First-principles data

- CH3C(CH3)C(CH3)CH3 on the (10-11) surface of ruthenium: rev-vdW-DF2 (remark: this method missed its lab check on binding energies) harmonic free energy of adsorption at 10 Pa (200 °C) -0.10 eV, harmonic free energy of adsorption at 10 Pa (300 °C) 0.19 eV, harmonic free energy of adsorption at 10 Pa (400 °C) 0.48 eV
- MoOBr4 adsorbed on Mo/N-terminated β-Mo2N(001): optB88-vdW//rev-vdW-DF2 (remark: the same calculation in rev-vdW-DF2 missed its lab check on binding energies) harmonic free energy of adsorption at 10 Pa (200 °C) -5.02 eV, harmonic free energy of adsorption at 10 Pa (300 °C) -4.73 eV, harmonic free energy of adsorption at 10 Pa (400 °C) -4.45 eV
- C2H4 adsorbed on Mo(321): r2SCAN+rVV10//rev-vdW-DF2 (remark: the same calculation in rev-vdW-DF2 missed its lab check on binding energies) harmonic free energy of adsorption at 10 Pa (200 °C) -0.89 eV, harmonic free energy of adsorption at 10 Pa (300 °C) -0.63 eV, harmonic free energy of adsorption at 10 Pa (400 °C) -0.36 eV
- surface-bound SiBr3N(CH3)2 on (210)-oriented TiSi (silicon termination, axial lengths b < c < a): r2SCAN+rVV10//rev-vdW-DF2 (remark: the same calculation in rev-vdW-DF2 missed its lab check on binding energies) harmonic free energy of adsorption at 10 Pa (200 °C) 0.35 eV, harmonic free energy of adsorption at 10 Pa (300 °C) 0.63 eV, harmonic free energy of adsorption at 10 Pa (400 °C) 0.91 eV
- CH3C(CH2)CH3 adsorbed on the Si-terminated (10-11) surface of hexagonal MoSi2: optB88-vdW//rev-vdW-DF2 (remark: the same calculation in rev-vdW-DF2 missed its lab check on binding energies) harmonic free energy of adsorption at 10 Pa (200 °C) 0.07 eV, harmonic free energy of adsorption at 10 Pa (300 °C) 0.34 eV, harmonic free energy of adsorption at 10 Pa (400 °C) 0.62 eV
- N2 on the (211) surface of rhodium: optB88-vdW//rev-vdW-DF2 (remark: the same calculation in rev-vdW-DF2 missed its lab check on binding energies) harmonic free energy of adsorption at 10 Pa (200 °C) 0.25 eV, harmonic free energy of adsorption at 10 Pa (300 °C) 0.46 eV, harmonic free energy of adsorption at 10 Pa (400 °C) 0.68 eV
- SiCl2 on the (111) surface of nickel: r2SCAN+rVV10//rev-vdW-DF2 (remark: the same calculation in rev-vdW-DF2 missed its lab check on binding energies) harmonic free energy of adsorption at 10 Pa (200 °C) -2.03 eV, harmonic free energy of adsorption at 10 Pa (300 °C) -1.78 eV, harmonic free energy of adsorption at 10 Pa (400 °C) -1.53 eV
- N2 adsorbed on Si-terminated PtSi(011) (axes b < a < c): r2SCAN+rVV10//rev-vdW-DF2 (remark: the same calculation in rev-vdW-DF2 missed its lab check on binding energies) harmonic free energy of adsorption at 10 Pa (200 °C) 0.75 eV, harmonic free energy of adsorption at 10 Pa (300 °C) 0.92 eV, harmonic free energy of adsorption at 10 Pa (400 °C) 1.09 eV